Within PBE+D3(BJ), ReMo2WS8 (P3m1) is found to have an a-axis length of 3.147 Å, a lattice constant c of 24.02 Å, a ρ_calc of 6.597 g/cm³, a mean nearest-neighbor separation of 2.400 Å, a shortest S–X distance (X in the first shell) of 2.393 Å and a first-shell S bond distance (max.) of 2.407 Å.
Rb2CuSbCl6 (P-3m1) (at 6 GPa) was studied in HSE06+D3(BJ), where its computed band gap E_g equals 3.20 eV.
Within DFT (PBEsol), Sc3Ga2N5 (Immm) (on the lattice of Sc3In2N5) is found to have a softest optical mode frequency at q = 0 (negative if unstable) of -141.7 cm^-1.
Within r2SCAN meta-GGA, Au3Pd (I4/mmm) is found to have an a-axis length of 4.127 Å, a lattice constant c of 7.926 Å, a ρ_calc of 17.16 g/cm³, a mean nearest-neighbor separation of 2.861 Å, a shortest Pd–X distance (X in the first shell) of 2.861 Å and a first-shell Pd bond distance (max.) of 2.918 Å.